Simulation summary

formula; symmetry; method; result
LiFe3O2Cl6; P-3m1; r2SCAN+U+rVV10; "G 17 GPa; E 45 GPa"
MnFe5Ge2; I4/mmm; DFT (r2SCAN); "maximum local magnetic moment 2.81 Bohr magnetons; spontaneous magnetization 1.78 T; abs((N_↑ − N_↓)/(N_↑ + N_↓)) at EF 27 %; E(lowest non-FM order) − E(FM) 71.8 meV per magnetic atom"
ScFeGeTe; P3m1; DFT (r2SCAN); net spin moment 0.00 Bohr magnetons per atom
CaBi2SiO6; P2_12_12_1; r2SCAN+rVV10; volume per atom 14.2 Å^3/atom